Calculated properties

crystal	symmetry	system	method	remark	result
wurtzite AlN	P63mc	lithium incorporated on the aluminum sublattice adjacent to oxygen incorporated on the nitrogen sublattice (Li_Al–O_N), charge 0, spin 1/2, about Cs symmetry, nucleus: N with 4 Al at 1.88 to 1.89 Å, 2.9 Å from the atom with the most spin	DFT-HSE06	-	nitrogen-14 hyperfine interaction tensor eigenvalue closest to zero 0.69 MHz; ¹⁴N A-tensor eigenvalue of intermediate magnitude 0.74 MHz; largest-magnitude principal value of the ¹⁴N hyperfine tensor 8.13 MHz; core-polarization contribution to the ¹⁴N isotropic hyperfine coupling constant -2.30 MHz
bare Mo(110)	-	band of the O-C stretch of CH bonded to two C and O (mixed with the C-C stretch of CH3 bonded to C; one mode per cell) at the reacting site after the step AlMe2(OiPr) → AlMe(OiPr)* + Me*, 1.1 nm² cell	r2SCAN+rVV10	not checked against measurements; the product may have lower forms	IR intensity per cell with the field normal to the surface 15 km/mol
surface reaction PH(ads) → H(ads) + P(ads) on Al/Ru-terminated RuAl(110)	-	-	r2SCAN+rVV10//rev-vdW-DF2	not checked against measurements; the slab's lower magnetic state isn't used	ΔE_rxn (species adsorbed separately) -1.10 eV
NbN	P-6m2	dissolved Pd, rich limits set by the pure elements or spontaneous vacancies, ignoring other compounds	PBEsol on r2SCAN geometries	not checked against measurements	activation energy for interstitial diffusion at equilibrium under Nb-rich conditions, referenced to the most stable site 9.21 eV; activation energy for interstitial diffusion at equilibrium under N-rich conditions, referenced to the most stable site 11.87 eV
the aqueous conversion of [Ti(C6H4O2)2(OH)(H2O)]⁻ (distorted octahedral, singlet, ligand bound by 4 phenolic O) to [Ti(C6H4O2)(C6H5O2)(OH)2(H2O)]⁻ (octahedral, singlet, ligand bound by 3 phenolic O, protonated at phenolic O)	-	balanced by liquid water; ligand, in any protonation state: catecholate	r2SCAN-D4/SMD//B3LYP-D4 with no outer waters	not checked against measurements	standard Gibbs energy change at 25 °C 14.1 kJ/mol
wurtzite ZnO	P63mc	sulfur hopping between interstitial positions, path: the lowest for long-range travel within one plane, charge +2	DFT-r2SCAN	a rival form or path lies close; not checked against measurements	migration barrier at a hydrostatic volumetric strain of -1.5% 0.789 eV; migration barrier at a hydrostatic volumetric strain of +1.5% 0.942 eV; diffusion barrier at -2% equibiaxial strain in the (001) plane 0.720 eV; lowest migration barrier over all orientations with uniaxial stress along [100] giving -1% strain 0.876 eV; lowest migration barrier over all orientations with uniaxial stress along [100] giving +1% strain 0.896 eV
diamond-cubic Ge	Fd-3m	interstitial Ti, at the measured lattice, charge +2, spin 1, about C3v symmetry, nucleus: Ti with 10 Ge at 2.57 to 2.93 Å, part of the defect and with the most spin	DFT-HSE06	transition-metal guests' couplings missed their lab check; the orbital term is left out, and may be large	dipolar hyperfine constant T for ⁴⁷Ti (A∥ = a_iso + 2T) 2.80 MHz
gaseous BCl2(OH2)	-	name: aquadichloroboron	binary-encounter-Bethe (BEB) theory on G0W0 levels//ωB97X-D3(BJ)	not checked against measurements	electron-impact TICS at 8 eV 0.0694 Å²; electron-impact TICS at 10 eV 0.352 Å²; electron-impact TICS at 12 eV 0.702 Å²; electron-impact TICS at 15 eV 2.18 Å²; electron-impact TICS at 20 eV 4.78 Å²; electron-impact TICS at 30 eV 8.35 Å²